With TASK, we obtain for interstitial Si near the interface of HfO2/SiO2 on Si(001) (2.2 Å into the amorphous SiO2 from interface 2, the first interface of SiO2 with HfO2, bonded to 4 O at charge +2, bonded to 2 O at charge 0) (remark: one site in one model; includes a wider rearrangement of the stack; the defect moves or rebonds away from this site; not converged with the cell's size; its depth differs with its charge; the same calculation in HSE06 missed its lab check) an effective correlation energy U (negative for negative-U behavior), charge state +1 of -1.27 eV.

With r²SCAN+rVV10, we obtain for a C atom (in C2H5Zn; bonded to 3 H and C) of the adsorbed product of the step O-H* + ZnEt2 → O-ZnEt* + C2H6 on hydroxylated (001) surface of monoclinic HfO2 with 7.6 bridging OH groups per nm² (areal coverage of 0.95 per square nanometer) (remark: the product may have lower forms) a C-H bond length (min) of 1.09 Å, a maximum bond distance r_max(C–H) of 1.10 Å, a d_C-C of 1.53 Å and a vertical position with respect to the top non-H surface atom prior to adsorption of 2.5 Å.

With DD-PBE0 on HSE06 geometries, we obtain for a chlorine–niobium defect pair (ClO–NbZr) in monoclinic ZrO2 (space group P2_1/c) (charge +1, spin 1/2, on the O site with 3 Zr at a mean 2.09 Å, about C1 symmetry, nucleus: O with 2 Zr at 2.08 to 2.10 Å and 1 Nb at 2.11 Å, 2.11 Å from the atom with the most spin) a ¹⁷O isotropic hyperfine coupling constant of 1.08 MHz, an anisotropic ¹⁷O hyperfine coupling constant b (A∥ = a + 2b) of -5.23 MHz, an electric quadrupole interaction constant eQV_zz/h of O-17 of -2.46 MHz and an atomic spin population (Voronoi partitioning) of 0.044 electrons.

Calculations on an ordered monolayer of the phosphonic acid C7H9O3P (R-PO(OH)2 → RPO3H* + ½ H2, R = benzyl) on clean Rh(111) single-crystal surface (packing density 3.22 molecules/nm², 1 per supercell) with rev-vdW-DF2 yield an average number of bonds to the surface of 2 per molecule and a mean molecule–substrate oxygen–rhodium bond distance of 2.12 Å.

Calculations on the etch step (*N)2(*NH)SiF + HF(g) + NH3(g) → (*N)2SiF2···*NH2 + NH3(g) (HF adding across the Si-N back bond (to *NH), with NH3 as the proton's relay) on amorphous Si3N4 with 4.3 F and 4.3 NH per nm² (at the Si that starts bonded to F at 1.59, N at 1.69, N at 1.80 and N at 1.84 Å, 1.16 nm² cell) with transition-state theory on HSE06-D3(BJ)//r²SCAN+rVV10 (remark: r2SCAN+rVV10 missed its lab check on barriers; its edge-sharing tetrahedra may be unusually reactive; one patch of a glass that a learned potential made; one site of one small amorphous model; other bonds change too; the surface is metastable, as it has a lower form) yield a log10 of the rate constant in s⁻¹ for reaction from the adsorbed state at 25 °C of 1.9, a log10 of the rate constant in s⁻¹ for reaction from the adsorbed state at 250 °C of 6.5 and a log10 of the rate constant in s⁻¹ for reaction from the adsorbed state at 600 °C of 8.9.

Calculations on the reaction Cu(hfac)2(g) + 4 H2O(g) → Cu(s) + Hhfac(g) + 3 CO2(g) + C2H2(g) + 6 HF(g) (Hhfac: hexafluoroacetylacetone (enol), hfac: hexafluoroacetylacetonate) with optB88-vdW//rev-vdW-DF2 (remark: this method missed its lab check, putting depositions too far uphill) yield an electronic energy change of the reaction, ΔE of -0.35 eV, a ΔrG at 200 °C, pi = 1 bar for every gas of -5.06 eV, a ΔrG at 300 °C, pi = 1 bar for every gas of -5.96 eV and a ΔrG at 400 °C, pi = 1 bar for every gas of -6.86 eV.

Calculations on adsorbed CH3OH → adsorbed CH3O + adsorbed H on Ru(10-15) bearing 1.2 adsorbed chd per nm² (1.69 nm² cell, chd: 1,3-cyclohexadiene) with r²SCAN+rVV10//rev-vdW-DF2 (remark: not checked against measurements) yield an energy change of the surface reaction, each species adsorbed on its own of -0.99 eV.

Calculations on HCl* dissociation to Cl* + H* on Si-terminated NiSi2(111) at a preadsorbed Ni density of 15.6 nm⁻² (supercell area of 1.15 nm²) with optB88-vdW//rev-vdW-DF2 (remark: not checked against measurements) yield an energy change of the surface reaction, each species adsorbed on its own of -0.52 eV.

Calculations on the reaction MoHCp(CO)3* + H* → MoCp(CO)3* + H2* on Mo(110) precovered with 11.4 H per nm² (supercell area of 1.75 nm²) with harmonic transition-state theory on optB88-vdW//rev-vdW-DF2 (remark: the same calculation in rev-vdW-DF2 missed its lab check on clean surfaces' barriers; it may split as it lands; the barrier may be far too high, as the path may not begin at the reactant's lowest pose; only an estimate, as no saddle converged; may be too fast, as any rise to the separated fragments isn't counted) yield a log10(kf/s⁻¹) at 200 °C, per site at unit coverages of 2.3, a log10(kf/s⁻¹) at 300 °C, per site at unit coverages of 4.0 and a log10(kf/s⁻¹) at 400 °C, per site at unit coverages of 5.2.

Calculations on the aqueous reaction HOCl + SiH(OH)(SiH3)2 → HCl + Si(OH)2(SiH3)2 (undissociated molecules at 1 mol/L in pure water, no explicit solvent) with r²SCAN-D4/SMD//B3LYP-D4 (remark: checked against only a few measurements) yield a G(products) − G(reactants) at 25 °C of -344.3 kJ/mol.

With LAK on r²SCAN geometries, we obtain for an O atom (bonded to 2 In and 1 Ga; 2.91 Å from the defect) at interstitial H (charge +1; as a hydroxyl; nearest metals Zn at 2.2 Å, In at 2.4 Å, In at 2.6 Å, Ga at 2.6 Å and In at 2.9 Å) in amorphous oxide with a metal composition of In:Ga:Zn = 3:1:1 (remark: such values missed their lab check; a learned potential made the glass) a C_Q(¹⁷O) of 3.46 MHz.

With HSE06 ΔSCF, we obtain for an N atom (bonded to 4 Ga at 1.93 to 1.97 Å; 3.2 Å from the defect's centre; 6.2 Å into the GaN from the interface at the N face (000-1) of GaN) at an N vacancy (charge +1; 6.2 Å into the GaN from the interface at the N face (000-1) of GaN) in a stack of commensurately strained Al0.25Ga0.75N on (0001) GaN (remark: atoms' shifts narrowly missed their lab check; one small model of the interface; the alloy is an ordered stand-in) a defect-induced shift in the N 1s binding energy of the same atom of 0.41 eV.

Calculations on Os migration by the vacancy mechanism in Nb2N (space group P-31m) (on Nb's site, paired with a vacancy of Nb) with RPBE on r²SCAN geometries (remark: not checked against measurements) yield a solute–vacancy binding enthalpy at 0 K (positive when the pair is bound) of 0.51 eV.

With rev-vdW-DF2, we obtain for the band of the Si-O stretch of OH bonded to Si (mixed with the bend of OH bonded to Si; motion of the slab's own bonds; the higher in wavenumber of 2 such; one mode per cell) at the reacting site before the step O-H* + Si(nPr)(OMe)3 → O-Si(OMe)3* + C3H8 on amorphous SiO2 with 4.1 OH per nm² (1.5 nm² cell) (remark: not checked against measurements; one small patch, and a learned potential made the glass) an integrated IR absorption intensity per cell, polarised along the surface normal of 0.0 km/mol.

Calculations on the gas-phase reaction WOF4 + H2O2 → WO(OOH)F3 + HF with PBE0-D3(BJ)//ωB97X-D3(BJ) (remark: the same calculation in ωB97M-V missed its lab check on activation energies) yield an enthalpy of activation at 298 K (singlet pathway, from separated reactants) of 26.9 kJ/mol.

Calculations on an interstitial O atom close to the interface of amorphous HfO2 with single-layer MoS2 (0.4 Å into the monolayer MoS2 from interface 1, bonded to 3 Hf at charge +1, bonded to 3 Hf at charge -2) with HSE06+D3(BJ) (remark: one site in one model; the defect moves or rebonds away from this site; its depth differs with its charge) yield a net magnetic moment (spin only) in charge state +1 of 1 Bohr magnetons, a distance from the O atom to its nearest bonded neighbor, Hf, in the +1 charge state of 1.974 Å, an IAO atomic charge of O for the defect in charge state +1 of -0.76 e and a Hirshfeld spin population of the most spin-polarized atom, O, charge state +1 of 0.57 Bohr magnetons.

Calculations on substitutional rhodium on the germanium site (RhGe) in ordered GeSe0.25S0.75 (space group P-1) (ordered alloy, Wyckoff 2i, site coordination 2 S + 1 Se, d_avg = 2.48 Å) with r²SCAN+rVV10 (remark: this charge state isn't settled) yield a rhodium Bader net charge at a total defect charge of -1 of 0.11 e.

Calculations on diffusion of the interstitial C along the Σ7 (321)[-111] symmetric tilt grain boundary in CsCl-type NiAl with DFT (r2SCAN) (remark: not checked against measurements) yield a defect segregation energy, E_seg, from the NiAl bulk to the boundary (negative for attraction) of -1.82 eV.

With transition-state theory with Eckart tunneling on PW6B95-D3(BJ)//ωB97X-D3(BJ), we obtain for the gas-phase ligand substitution of the iridium acetylacetonate complex Ir(acac)(CO)2 with GeH4 yielding IrH(CO)2 and GeH3OC(CH3)(CHC(CH3)(O)) (acac: acetylacetonate) (remark: not checked against measurements) a decadic logarithm of the reaction rate constant in cm³ per molecule per second at 100 °C in the high-pressure limit of -34.2, a decadic logarithm of the reaction rate constant in cm³ per molecule per second at 200 °C in the high-pressure limit of -28.3, a decadic logarithm of the reaction rate constant in cm³ per molecule per second at 300 °C in the high-pressure limit of -25.3 and a decadic logarithm of the reaction rate constant in cm³ per molecule per second at 400 °C in the high-pressure limit of -23.5.

Calculations on a substrate-free layer, 0.47 nm thick, parallel to the (110) plane of TaC (space group Fm-3m) (number of atomic layers: 3, T: 300 K, transport axis: [1-10]) with PBEsol on rescaled r²SCAN geometries (remark: not checked against measurements) yield a ballistic conductance per unit width for a Fermi level shift of -0.2 eV of 6.63 G₀/nm, a ballistic conductance per unit width for a Fermi level shift of -0.1 eV of 6.75 G₀/nm, a ballistic conductance per unit width for a Fermi level shift of +0.1 eV of 5.85 G₀/nm and a ballistic conductance per unit width for a Fermi level shift of +0.2 eV of 6.26 G₀/nm.

Calculations on an In atom (neighbours O at 2.10, 2.11, 2.12, 2.15 and 2.23 Å; nearest metal Zn at 2.98 Å; 4.83 Å from the defect) at an O vacancy holding one H (charge 0; as H on metal; the missing O was bonded to 1 Ga and 2 Zn; nearest metals Zn at 1.7 Å, Ga at 1.8 Å, Zn at 2.1 Å, Zn at 3.1 Å and Zn at 3.2 Å) in amorphous oxide with a metal composition of In:Ga:Zn = 1:1:4 with DFT (r2SCAN) (remark: a learned potential made the glass; it may ionize in a larger cell; this form is never the stable one in HSE06) yield a s-projected atomic spin population (PAW sphere) of 0.005 electrons, an atomic p spin population (PAW sphere) of 0.002 electrons and a l = 2 spin population in the atom's PAW augmentation sphere of 0.001 electrons.

Calculations on a freestanding [001]-oriented nanowire, 0.98 nm in diameter, of Cu3Al (space group Pmmn) (28-atom periodic unit of composition Al7Cu21, a shorter than b) with PBEsol on rescaled r²SCAN geometries yield a g(EF), electronic density of states per atom at the Fermi level of 0.291 states/(eV atom).

With hybrid DFT (HSE06), we obtain for interstitial H in amorphous In-Ti-O with an In/Ti atomic ratio of 5/1 (sample mean) (remark: a learned potential made the glass; the activation energy is too high, to judge by measurements on In-Ga-Zn oxides) a long-range migration barrier from the lowest-energy site, charge state +1 of 1.37 eV.

With r²SCAN-D4//ωB97X-D3(BJ), we obtain for the product complex of the gas-phase ligand exchange Mo(CH2CHCH2)Cp(CO)2 + GeH4 → MoHCp(CO)2 + GeH3CH2CHCH2 (singlet) (remark: not checked against measurements) an enthalpy relative to the separated reactants at 298 K of 16.1 kJ/mol.